Calculated properties

The initial uptake of RuO4 with no inhibitor on model Mo native-oxide surface (amorphous MoO3, 4.1 OH sites/nm²) with respect to amorphous SiO2 (4.1 OH sites/nm²) (precursor at 10 Pa) was studied in transition-state theory on ωB97M-V//r2SCAN+rVV10 (no better than guessing on published processes) (remark: r2SCAN+rVV10 missed its lab check on sticking probabilities; first steps on ideal surfaces, not a film's selectivity; one patch of a glass that a learned potential made; the limits are for a further step that takes 1 s or no time; the slab has a lower form; this approach missed its lab check on selectivity; uptake on oxidised Mo is rough), where its lower-bound estimate of the decadic logarithm of the uptake-rate ratio of oxidised Mo to SiO2 at 150 °C equals -8.2, its lower-bound estimate of the decadic logarithm of the uptake-rate ratio of oxidised Mo to SiO2 at 250 °C equals -8.8, its lower-bound estimate of the decadic logarithm of the uptake-rate ratio of oxidised Mo to SiO2 at 350 °C equals -9.3, its upper end of the estimated range of log10 of the oxidized Mo to SiO2 uptake rate ratio at 150 °C equals 12.5, its upper end of the estimated range of log10 of the oxidized Mo to SiO2 uptake rate ratio at 250 °C equals 12.7 and its upper end of the estimated range of log10 of the oxidized Mo to SiO2 uptake rate ratio at 350 °C equals 12.9.